DFT results

Mg₂FeGe₂ [C2/m] by r²SCAN → volume 18 Å³ per atom
ScCu₄Zn₈ [I4/mmm] by r²SCAN → wavelength (dip in reflectance) 480 nm, reflectance (dip in reflectance) 49 %
FrTcF₈ [P4/nmm] by r²SCAN shifted to the HSE06 gap → refractive index at 589 nm (across c) 1.83, refractive index at 589 nm (along c) 1.81
CaLaIr₂Zn [Imm2] by r²SCAN → colour CIELAB (L*) 75, colour CIELAB (a*) 2, colour CIELAB (b*) 6, colour CIELAB (C*) 6
Ba₃Ce₂ZrAs₆ [C2/m] by r²SCAN+rVV10 → calculated least direct gap 0.65 eV
Fe₂Pd₃Pt [Cmcm] by r²SCAN → mean Bader basin volume (Fe) 10.4 Å³, mean Bader basin volume (Pd) 15.6 Å³, mean Bader basin volume (Pt) 18.1 Å³
Ca5Bi3O [I4/mcm] by r²SCAN+rVV10 → reflectance (450 nm) 41 %, reflectance (550 nm) 30 %, reflectance (633 nm) 32 %, reflectance (650 nm) 32 %
CaLaPd₄Si₄ [P4/mmm] by r²SCAN → mean Bader charge (Ca) 1.43 e, mean Bader charge (La) 1.58 e, mean Bader charge (Pd) -0.78 e, mean Bader charge (Si) 0.03 e